Calculated properties

When ordered VMo₀.₅W₀.₅O₄ (P1, No. 1) is calculated with MACE-MPA-0 (machine-learned potential), the G_Hill is 72.72 GPa, the Young's modulus (Voigt–Reuss–Hill average) is 192.9 GPa, the highest Γ-point phonon frequency of the simulation cell is 689.9 cm^-1, the Poisson's ratio from the Hill-averaged bulk and shear moduli is 0.327, the polycrystalline longitudinal sound velocity is 6.569 km/s and the transverse acoustic velocity vT in polycrystalline form is 3.334 km/s.